Computed values

Q: What does LAK give for FeSi (Fm-3m) (remark: not the ground state; doubtful: it includes the strain energy of another functional's geometry)?
A: The formation energy is 0.7 eV per atom.
Experiment gives FeSi (P213) a formation enthalpy of -78.659 kJ/mol (298 K).

Task: estimate the PBEsol result for PrCrSe3 (Pm-3m).
Answer: formation energy -0.8 eV per atom